Simulation summary

We ran rev-vdW-DF2 on HfTe$_{2}$ (P6$_{3}$mc) and found that its density of electronic states g(E) within roughly 0.2 eV on either side of the Fermi level is 0.298 states/eV per atom.
We ran LDA on Hf$_{4}$Fe$_{3}$Co (Pmmm) and found that its net magnetization is 0.00 Bohr magnetons per atom.
When Ca$_{2}$HfTiO$_{6}$ (I4/m) is calculated with HSE06, the computed minimum direct energy gap is 4.627 eV.
We ran r2SCAN on HfCoSi (Pnma) (+1% biaxial strain in the (010) plane) and found that its longest Co bond length in the first coordination shell is 2.471 Å and its strain component in the direction normal to (010) is -0.854 %.